Computed values

PbSi₇C₂Ge₆ in Imm2, uniaxial strain ∥ [001]: +1.6%
functional: hybrid DFT (HSE06)
average DOS within approximately ±0.4 eV of the Fermi level: 0.151 states/eV per atom

VPd in P4/nmm
functional: DFT (r2SCAN)
average DOS within approximately ±0.4 eV of the Fermi level: 0.956 states/eV per atom
ω_max(Γ) of the simulation cell: 267.7 1/cm

Ti₄O in Pm3̄m
functional: WC
average DOS within approximately ±0.4 eV of the Fermi level: 0.918 states/eV per atom

InNiSe₂ in P6̄m2
functional: DFT (LDA)
remark: doubtful
average DOS within approximately ±0.4 eV of the Fermi level: 0.715 states/eV per atom

ZrTiCo₂Si₂ in Imma
functional: LDA (VWN)
average DOS within approximately ±0.4 eV of the Fermi level: 0.765 states/eV per atom

BaPt₂Au₃ in Cmmm
functional: AM05
average DOS within approximately ±0.4 eV of the Fermi level: 0.359 states/eV per atom

ordered Zr₀.₅Ti₀.₅N in P6̄
functional: optB86b-vdW
average DOS within approximately ±0.4 eV of the Fermi level: 0.595 states/eV per atom

Ta₂NbAu₆ in R3̄m
functional: BEEF-vdW
average DOS within approximately ±0.4 eV of the Fermi level: 0.398 states/eV per atom
ω_max(Γ) of the simulation cell: 170.8 1/cm
energy of mixing ΔE_mix (reference states: NbAu₂ and TaAu₂, both in space group P6/mmm): -1.240 meV atom⁻¹

Co2ZrSi2 in Fmmm
functional: DFT-PBEsol
average DOS within approximately ±0.4 eV of the Fermi level: 0.570 states/eV per atom

ordered SnS₀.₅Te₁.₅ in P3̄m1, cell parameters taken from Mo₂STe₃
functional: LDA+SOC
average DOS within approximately ±0.4 eV of the Fermi level: 0.599 states/eV per atom

PbPtS₂Se₂ in Imm2
functional: DFT (r2SCAN)
average DOS within approximately ±0.4 eV of the Fermi level: 0.133 states/eV per atom

ZrNbGa₄ in F4̄3m
functional: SCAN+rVV10
average DOS within approximately ±0.4 eV of the Fermi level: 0.337 states/eV per atom

Ir₂ZnAl in I4/mmm
functional: DFT-PBEsol
average DOS within approximately ±0.4 eV of the Fermi level: 0.325 states/eV per atom

Zr₆AlGa₂N₃ in C2/m
functional: PBEsol+SOC
average DOS within approximately ±0.4 eV of the Fermi level: 0.375 states/eV per atom

A15 Ti₃Sb
functional: DFT (r2SCAN)
average DOS within approximately ±0.4 eV of the Fermi level: 1.402 states/eV per atom
ω_max(Γ) of the simulation cell: 316.0 1/cm

Bi₂Sn₃Sb₆ in R3m
functional: DFT (r2SCAN)
average DOS within approximately ±0.4 eV of the Fermi level: 0.360 states/eV per atom